Simulation summary

## (001)-oriented B2 Ga1 Ni3 surface [C2/m], slab: large
r2SCAN results
adsorption energy of H by r2SCAN: -0.47 eV
adsorption energy of CH3 by r2SCAN: -0.14 eV
adsorption energy of H less that of CH3 by r2SCAN: -0.34 eV

## WFe42Si13As2 [I4mm], (001) surface, slab: large
r2SCAN results
adsorption energy of H by r2SCAN: -0.75 eV
adsorption energy of S by r2SCAN: -1.48 eV
adsorption energy of H less that of S by r2SCAN: 0.73 eV

## (101)-oriented Te4 V3 surface [C2/m], slab: large
r2SCAN results
adsorption energy of H by r2SCAN: 0.63 eV

## (001)-oriented Al8 Cu1 Ga7 Ni16 surface [Cmm2], slab: large
r2SCAN results
adsorption energy of H by r2SCAN: -0.57 eV
adsorption energy of Cl by r2SCAN: -1.18 eV
adsorption energy of H less that of Cl by r2SCAN: 0.61 eV

## (001)-oriented As3 Si5 Ta4 surface [P4mm], slab: large
r2SCAN results
adsorption energy of H by r2SCAN: -0.49 eV
adsorption energy of S by r2SCAN: -1.37 eV
adsorption energy of H less that of S by r2SCAN: 0.88 eV

## (10-11)-oriented Hg3 Ni1 Pb1 surface [R-3m], slab: large
r2SCAN results
adsorption energy of H by r2SCAN: -0.08 eV
adsorption energy of CO by r2SCAN: -1.50 eV
adsorption energy of H less that of CO by r2SCAN: 1.41 eV

## (001)-oriented Ba2 La1 O7 V2 surface [I4/mmm], slab: large
r2SCAN results
adsorption energy of H by r2SCAN: 0.32 eV

## (001)-oriented Ag1 Cu2 Se2 surface [P-42_1m], slab: large
r2SCAN results
adsorption energy of H by r2SCAN: 0.14 eV
adsorption energy of CO by r2SCAN: -0.74 eV
adsorption energy of H less that of CO by r2SCAN: 0.88 eV

## (100)-oriented antiperovskite Co3InN surface
r2SCAN results
adsorption energy of H by r2SCAN: -0.36 eV

## Co2BeZn [P4/mmm], (001) surface, slab: large
r2SCAN results
adsorption energy of H by r2SCAN: -0.68 eV

## C54 TiGe2 [Fddd], (311) surface, slab: large
r2SCAN results
adsorption energy of H by r2SCAN: -0.03 eV

## Hf5 O2 [C2/c]
r2SCAN results
adsorption energy of H by r2SCAN: -1.18 eV

## (010)-oriented In5 Rh6 Ta1 surface [Cmmm]
r2SCAN results
adsorption energy of H by r2SCAN: -0.35 eV
adsorption energy of S by r2SCAN: -0.88 eV
adsorption energy of H less that of S by r2SCAN: 0.53 eV

## (001)-oriented Ba3 O7 Ta2 surface [I4/mmm], slab: large
r2SCAN results
adsorption energy of H by r2SCAN: -0.46 eV

## (112)-oriented Be2 Ni5 Ta1 surface [P4/mmm]
r2SCAN results
adsorption energy of H by r2SCAN: -0.76 eV
adsorption energy of N by r2SCAN: -1.00 eV
adsorption energy of H less that of N by r2SCAN: 0.24 eV

## (100)-oriented Pt2 Rb1 Zn3 surface [Cmcm]
r2SCAN results
adsorption energy of H by r2SCAN: -0.33 eV